amorphous Al2O3 with 7.2 F per nm², Cl atom (bonded to Ta; Cl-Ta 2.26 Å; one of 2 alike) of intact adsorbed TaCl5, coverage 0.90 per nm²
functional: HSE06 ΔSCF on r²SCAN+rVV10 geometries
remark: not checked against measurements; one small patch, and a learned potential made the glass; the surface is metastable, as it has a lower form; a bond of the surface opens
core-level Cl 2p3/2 binding-energy shift (relative to Cl bonded to Ta in gaseous TaCl5, 2.27 Å from its heavy neighbour): -0.62 eV

saturated AlN(10-10) with one Al–NH2 bond per topmost Al and one N–H bond per topmost N, band of the antisymmetric N-H stretch of weakly hydrogen-bonded NH2 bonded to Al (2 modes per cell) at the reacting site before the step N-H* + SiMe3(NMe2) → N-SiMe3* + HNMe2, slab model with a cell area of 0.9 nm²
functional: PBEsol
harmonic wavenumber (intensity-weighted mean): 3466 cm-1

OH-terminated SiO2(101) (α-cristobalite, single silanols, 4.9 OH nm⁻²), etch step (*O)3Si(CF3) + HF(g) + H2O(g) → (*O)2SiF(CF3) + *OH + H2O(g) (HF breaking the Si-O back bond, with H2O as the proton's relay), lateral cell size: 1.63 nm²
functional: r²SCAN+rVV10
change in the cell's outward dipole (after the step, with any gaseous product gone, from the surface before the step): 0.43 e Å

oxygen vacancy (V_O) in the vicinity of the SiO2/Si(001) interface, 0.0 Å into the Si from interface 1, total charge 0, reaction: Si-Si + HF → Si-F + H-Si
functional: r2SCAN
remark: one path at one site in one model; an end point may not be fully relaxed; the path dips below its start; the path dips below its end; the reactants have a lower arrangement; not checked against measurements
reaction energy (final less initial state): -0.20 eV